Simulation summary

Calculations on Se on N's site in wurtzite AlN (P63mc) (net spin 0 μB at charge +1 and 1 μB at charge 0) with HISS + one-dimensional multiphonon theory with HSE06 coupling (remark: from an extrapolated curve; near or past the s-wave limit, so it only shows fast capture; such values missed their lab check badly, and real capture can be far faster) yield an electron trapping cross-section at room temperature, direct multiphonon mechanism, trap charge +1 before capture of 3.9e-13 cm². With r2SCAN+rVV10 with HSE06 band edges, we obtain for O on S's site in stibnite Sb2S3 (Pnma) (on the 4c site with 3 Sb neighbours at a mean 2.63 Å, with the pure elements as reservoirs) (remark: a lower state may be missing; not checked against measurements) a formation energy with the Fermi level at midgap of -1.22 eV and a stable charge state q at midgap E_F of 0.00 e. Calculations on the step N₂H₄* → NH₂NH* + H* on p-cymene-precovered Ru(10-15) (0.6 p-cymene/nm²) (1.69 nm² cell, cymene: p-cymene) with optB88-vdW//rev-vdW-DF2 (remark: the same calculation in rev-vdW-DF2 missed its lab check on clean surfaces' barriers; the search may have missed a lower arrangement of the layer) yield a forward barrier E_a,fwd, referenced to the adsorbed reactant of 0.65 eV and a reverse barrier referenced to the products adsorbed separately of 1.04 eV. Calculations on AlH(CH₃)₂(ads) on NiAl(100) with Al termination with rev-vdW-DF2 (remark: this method missed its lab check on binding energies; some starts fell apart, so it may be short-lived) yield a harmonic Gibbs free energy of adsorption at 10 Pa and 200 °C of -0.82 eV, a harmonic Gibbs free energy of adsorption at 10 Pa and 300 °C of -0.55 eV and a harmonic Gibbs free energy of adsorption at 10 Pa and 400 °C of -0.28 eV. With r2SCAN, we obtain for Hf on Ru's site in RuTi (Pm-3m) a net Bader charge of hafnium of 0.54 e, a Hf site moment, m(Hf) of 0.69 Bohr magnetons, a trace of the relaxation volume tensor of 8.3 Å3, a minimum Hf-Ti distance of 2.73 Å and a minimum Hf-Ru distance of 3.09 Å. With r2SCAN ΔSCF on r2SCAN+rVV10 geometries, we obtain for a C atom (bonded to 3 H and C; one of 2 alike) of intact adsorbed iPrOH on hydroxylated monoclinic HfO₂(-111) surface (2.3 terminal OH/nm², 2.3 bridging OH/nm²) (adsorbate coverage of 0.76 per nm²) (remark: not checked against measurements) a C 1s chemical shift with respect to C bonded to 3 H and C in isopropyl alcohol vapor, averaged over 2 atoms of -0.45 eV, an initial-state part of the C 1s shift (relative to C bonded to 3 H and C in gaseous iPrOH, a mean over 2 such atoms) of 0.58 eV and a final-state (screening) part of the C 1s shift (relative to C bonded to 3 H and C in gaseous iPrOH, a mean over 2 such atoms) of -1.03 eV. Calculations on a single Cr adatom on bare Si(100), with buckled dimers (p(2×2)) with transition-state theory on rev-vdW-DF2 with r2SCAN+rVV10's prefactor (remark: the same calculation in r2SCAN+rVV10 missed its lab check on barriers; the adatom is metastable, as it's lower once it enters or rearranges the surface; probably depends on the cell's size) yield a site-to-site jump frequency per path along the easiest direction at 25 °C of 23000 s⁻¹, a site-to-site jump frequency per path along the easiest direction at 100 °C of 990000 s⁻¹, a site-to-site jump frequency per path along the easiest direction at 250 °C of 7.1e+07 s⁻¹ and a site-to-site jump frequency per path along the easiest direction at 400 °C of 7.7e+08 s⁻¹. Calculations on the aqueous cleavage of the Si-N bond of Si(SiH3)2(NH2)-NHSiH3 (a cluster model of silicon-rich nitride) by HF with H3O⁺ (3 extra explicit H2O, [preassociated etchant] = 1 M, associative mechanism) with PBE0-D3(BJ)/SMD//B3LYP-D4 (remark: this method missed its lab check) yield a Gibbs free energy of the reactant complex relative to the separated reactants at 25 °C of -25.7 kJ mol⁻¹, a G(TS1) − ΣG(isolated reactants) at 25 °C (Si–F bond formation and 2 H transfers) of -6.9 kJ mol⁻¹, a ΔG of the first intermediate (adduct) vs. separated reactants at 25 °C of -39.8 kJ mol⁻¹, a free energy of the hydrogen-transfer transition state TS2 with respect to the isolated reactants at 25 °C of -39.1 kJ mol⁻¹, a ΔG(IM2) relative to isolated reactants (adduct, T = 25 °C) of -50.1 kJ mol⁻¹ and a ΔG_PC relative to isolated reactants (T = 25 °C) of -87.0 kJ mol⁻¹. Calculations on the surface step HCOOH* + F* → HCOO* + HF* on the (111) face of platinum with rev-vdW-DF2 (remark: not checked against measurements) yield a reaction energy at infinite separation of the adsorbed species of -0.60 eV. With DD-r2SCAN, we obtain for cadmium substituting for zirconium in baddeleyite (zirconium oxide) (total magnetization (μB): 2 for q = +2, 1 for q = +1) (remark: the same atoms are lower as another defect; the host also self-traps holes; from an extrapolated curve; such barriers missed their lab check, and real ones can be far lower) a hole capture barrier E_b (classical, CCD, initial charge state q = +1) of 0.03 eV and a Marcus barrier for hole capture in charge state +1 of 0.04 eV. Calculations on gaseous SiEtF2 (name: ethyldifluorosilicon) with binary-encounter-Bethe (BEB) theory on G0W0 levels//ωB97X-D3(BJ) (remark: not checked against measurements) yield a total EI cross section (10 eV) of 0.0838 Å², a total EI cross section (12 eV) of 0.260 Å², a total EI cross section (15 eV) of 0.863 Å², a total EI cross section (20 eV) of 2.90 Å², a total EI cross section (30 eV) of 6.41 Å² and a total EI cross section (50 eV) of 9.59 Å². Calculations on a Ga atom (neighbours O at 1.81, 1.82, 1.85 and 1.87 Å; nearest metal Zn at 3.10 Å) in amorphous In-Ga-Zn-O (In:Ga:Zn = 1:1:4) (defect-free, melt-quenched sample 6) with HSE06 ΔSCF on r2SCAN geometries (remark: not checked against measurements; a learned potential made the glass) yield a XPS chemical shift ΔE_b of the Ga 2p level relative to its mean in the defect-free film of -0.42 eV. Calculations on 2H-WSe₂:Sb (P63/mmc, [Sb] = 3.2×10²⁰ cm⁻³, 1% of Se sites) (layered bulk crystal, periodic neutral dopants, pristine r2SCAN+rVV10 cell, no SOC) with r2SCAN on r2SCAN+rVV10 geometries (remark: the same calculation in HSE06 missed its lab check) yield an optical effective mass along c of the undoped host in the rigid-band approximation at the same hole concentration of 0.962 m₀ and a m*_opt ⊥ c (rigid-band model of the undoped host at the same hole density) of 0.810 m₀. With HSE06 ΔSCF on r2SCAN+rVV10 geometries, we obtain for a Si atom (in C4H12NSi; bonded to 2 H and N, and to O of the surface) of the adsorbed product of the step O-H* + SiH2(NEt2)2 → O-SiH2(NEt2)* + HNEt2 on hydroxylated wurtzite ZnO(10-10), with 3.0 terminal OH, 3.0 bridging OH and 3.0 H2O per nm² (coverage 0.75 per nm²) (remark: its lab check passed, but had no case like this; the product may have lower forms) a binding energy E_b of the silicon 2p3/2 level with respect to the vacuum level of the surface without adsorbates (calibrated to one measured line) of 105.53 eV. Calculations on an O atom (bonded to 2 Ga and 1 Zn; 2.73 Å from the defect) at interstitial H (charge +1; as a hydroxyl; nearest metals Ga at 2.3 Å, Zn at 2.3 Å, Ga at 2.6 Å, Ga at 2.7 Å and Ga at 2.8 Å) in amorphous Ga-Zn oxide (Ga:Zn = 5:1) with LAK on r2SCAN geometries (remark: such values missed their lab check; a learned potential made the glass; includes a lasting rearrangement of the glass) yield a ¹⁷O quadrupole coupling constant (C_Q) of -2.89 MHz. Calculations on an Al atom (bonded to 3 O at 1.75 to 1.77 Å and 1 H at 1.75 Å; bonded to the added H; 0.5 Å into the amorphous Al2O3 from the interface) at an O vacancy with added H (charge +1; 0.9 Å into the amorphous Al2O3 from the interface) in a stack of a-Al₂O₃ on (-201)-oriented β-Ga₂O₃ with PBEsol ΔSCF on HSE06 geometries (remark: atoms' shifts narrowly missed their lab check; one small model of the interface; the glass has partly ordered; the frozen core made Al's shifts 12% off in test molecules) yield an Al 2p CLS vs. mean BE inside defect-free a-Al₂O₃ of 0.62 eV, an initial-state part of ΔE_B(Al 2p) w.r.t. the mean E_B of interior sites in amorphous Al₂O₃ with the defect absent of 0.92 eV and an Al 2p CLS, screening part (ref. mean line inside defect-free a-Al₂O₃) of -0.30 eV.